Simulation summary

Within PBE+D3(BJ), SbNbF<sub>8</sub> (No. 65) is found to have a unit cell dimension a of 5.835 Å, a b lattice parameter of 7.813 Å, a c-axis lattice parameter of 6.379 Å, a mass per unit volume of 4.187 g/cm3 and an average distance from each atom to its closest neighbor of 1.954 Å.